We ran rev-vdW-DF2 on solid Ga(C10H18NO2)2Cl (C10H18NO2 has SMILES CCOCCCN=C(C)C=C(C)[O-]) (molecular crystal, space group P21/c, 4 formula units per primitive cell) and found that its shortest intermolecular Ga-C contact is 3.80 Å. We ran rev-vdW-DF2 on solid Ga(C8H14NO)Cl2 (C8H14NO has SMILES CC([O-])=CC(C)=NC(C)C) (molecular crystal, space group P21/c, 4 formula units per primitive cell) and found that its shortest intermolecular Ga-C contact is 3.91 Å.